Calculated properties

HSE06 ΔSCF on r2SCAN geometries gives Hf on Al's site next to Mg on Al's site in wurtzite AlN (P63mc) (charge 0, atom: Mg with 4 N at 1.99 to 2.07 Å, part of the defect) (remark: such values missed their lab check, which had only other elements; the frozen core may make Mg's shifts 10 to 20% too large) a Mg 2p BE shift referenced to the magnesium-on-aluminum defect with charge -1 of 0.59 eV.

r2SCAN+rVV10 predicts that ZrN(100) + 14.3 Br/nm² (adsorbed on the bare surface) (cell area 0.84 nm²) (remark: a rebuilt layer, which a real surface needn't reach; its electronic state is in doubt) has a mean Bader charge per added bromine atom bonded to 2 Zr of -0.62 e and a d(Br-Zr), mean for added Br bonded to 2 Zr of 2.763 Å.